Simulation summary

ZnNi$_{5}$Sc$_{4}$ [P4/mmm, #123], neutral Va$_{\mathrm{Zn}}$ center, 40-atom supercell, elemental reference states by HSE06 (remark: doubtful: it includes the strain energy of another functional's geometry) → formation energy 1.83 eV
AuPt$_{5}$Mg$_{6}$ [P2/m, #10], neutral Au$_{\mathrm{Mg}}$ center (next to 2 Au, 4 Mg and 6 Pt), 24-atom supercell, elemental reference states by MACE-MPA-0 (machine-learned potential) → formation energy 1.29 eV
SnYLa$_{2}$ [P4/mmm, #123], neutral Va$_{\mathrm{Y}}$ center, 32-atom supercell, elemental reference states by r2SCAN → formation energy 1.03 eV
Pb$_{5}$SSe$_{3}$Te [Cm, #8], neutral Pb$_{\mathrm{Se}}$ center (site 1 of 3), 30-atom supercell, elemental reference states by optB88-vdW (remark: doubtful: it includes the strain energy of another functional's geometry) → formation energy 2.68 eV
Y$_{4}$Se$_{5}$Te [C2/m, #12], neutral Te$_{\mathrm{Se}}$ center (site 2 of 3), 30-atom supercell, elemental reference states by r2SCAN → formation energy 0.82 eV
Cu$_{4}$PdY$_{5}$ [P4/mmm, #123], neutral Va$_{\mathrm{Y}}$ center (site 3 of 3), 40-atom supercell, elemental reference states by r2SCAN → formation energy 2.34 eV
AlTiLaGe$_{2}$ [I$\bar{4}$m2, #119], neutral Al$_{\mathrm{La}}$ center, 25-atom supercell, elemental reference states by r2SCAN+SOC (remark: doubtful: it includes the strain energy of another functional's geometry) → formation energy 4.01 eV
Cd$_{5}$PbS$_{2}$Se$_{4}$ [Cm, #8], neutral Va$_{\mathrm{Cd}}$ center (site 2 of 5), 36-atom supercell, elemental reference states by MACE-MPA-0 (machine-learned potential) → formation energy 2.02 eV